DFT results

## reaction 3 WOF4(g) + 3/2 CH3CH2I(g) → W(s) + 2 WF6(g) + 3 CO(g) + 3 H2(g) + 3/2 HI(g)
r²SCAN+rVV10//rev-vdW-DF2 results
remark: this method missed its lab check, putting depositions too far uphill
ΔE_el for the reaction: 7.53 eV
reaction free energy at 200 °C with each gas at 1 bar: 3.69 eV
reaction free energy at 300 °C with each gas at 1 bar: 3.06 eV
reaction free energy at 400 °C with each gas at 1 bar: 2.43 eV